Simulation summary

Ta3Zr2CN4 [P3m1]
functional: HSE06 hybrid DFT
calculated electronic band gap: 0.00 eV

Fe4Co4SiGe3 [P-1]
functional: HSE12s
remark: doubtful: it includes the strain energy of another functional's geometry
total-energy difference E − E(ordered Pm): -5.124 meV/atom

HfZr2S3Se3 [Cm], biaxially strained by -0.8% in the (001) plane
functional: r2SCAN+D3(BJ)
maximum distance from Zr to its first-shell neighbors: 2.685 Å
ε⊥ (normal to the (001) plane): 0.362 %

Y5SeP4 [R-3m]
functional: GGA-PBEsol
mean density of states in a window of roughly ±0.2 eV centred on EF: 0.191 states/eV per atom

LiBGeS4 [C2]
functional: GGA-PBEsol
remark: doubtful
reciprocal of the direction-averaged inverse hole effective mass: 0.741 m_0

V9Cu [Cmmm]
functional: PET-OMat-S (machine-learned potential)
cell volume per atom: 13.3 Å³/atom

stannite-type CuMn2InSe4 [I-42m], -0.5% uniaxial strain along [110]
functional: r2SCAN+rVV10
electron effective mass: 0.23 m_0

NbPtAg3Pd [P1]
functional: r2SCAN meta-GGA
ΔHf: -0.09 eV/atom

In4Ga3P3As4 [R3m], 4.5 GPa
functional: HSE06 hybrid DFT
calculated Eg (direct): 1.066 eV

Ce2Ru2Al2C [C2/m]
functional: HSE03
magnetic moment per atom: 0.29 μB/atom

Al6S2OSe6 [Imm2]
functional: SevenNet-0 (machine-learned potential)
ΔHf: -1.09 eV/atom

V4CrIr5 [P4/mmm]
functional: MACE-MPA-0 (machine-learned potential)
G_VRH: 123.5 GPa
E_Hill: 321.6 GPa
elastic modulus C11: 478.7 GPa
elastic modulus C12: 111.8 GPa
elastic modulus C13: 205.9 GPa
elastic modulus C33: 426.1 GPa